1. NH2/NH-terminated β-Si3N4(0001) (6.0 NH2 nm⁻², 6.0 NH nm⁻²), reaction N-AlMe2* + NH3 + NH3 → N-AlMe(NH2)* + CH4 + NH3 (co-reactant's ligand exchange; following N-H* + AlMe3 → N-AlMe2* + CH4; the grafted Al is bonded to one N and two NH2 of the surface), 1.50 nm² cell: rev-vdW-DF2//r2SCAN+rVV10 (remark: not checked against measurements) co-adsorption energy of both molecules before reaction, negative if bound -0.71 eV, E(separated products, best site found) − E(separated reactants) -1.23 eV